Calculated properties

## cubic ZnNiLu2 (space group Fm-3m, no. 225)
GGA-PBEsol results
density of states within about 0.2 eV of the Fermi level: 0.513 states/eV per atom
mean Fermi velocity: 5.137 10⁵ m/s
shear modulus (Hill average): 42.10 GPa
Young's modulus (Hill average): 109.3 GPa
elastic constant C11: 140.6 GPa
elastic constant C12: 64.88 GPa

## tetragonal TiZr2Zn (space group P4/mmm, no. 123)
HSE results
density of states within about 0.2 eV of the Fermi level: 0.906 states/eV per atom
mean Fermi velocity: 3.271 10⁵ m/s